First-principles data

Within HSE06+D3, lead metasilicate (P2/c) is found to have a formation energy of -2.26 eV atom⁻¹. When it is measured, the formation enthalpy is -273.5 kcal/mol (alamosite).
the silver molybdenum oxide Ag6Mo10O33 (P-1) was studied in LDA (remark: it relaxed far from the starting structure), where its formation energy equals -1.83 eV atom⁻¹.